At the r2SCAN+SOC level, Hf2GaSb3 (P-4m2) shows a formation energy of -0.51 eV per atom.